First-principles data

slab model of the orthorhombic Pca21 HfO$_2$ (001) surface (free-standing, 6 cation layers), polar axis along c, 1×2 supercell (52 Å²) with 2 OH⁻ adsorbed on the positive surface and 2 H⁺ on the negative, 1 Ce substituting for Hf in the positive surface's outermost cation layer by LDA on r2SCAN+rVV10 geometries (remark: the same calculation in r2SCAN+rVV10 missed its lab check; includes a lasting rearrangement of the host with the dopants in the middle) -> segregation energy from the film's middle (negative if favorable) -0.678 eV per Ce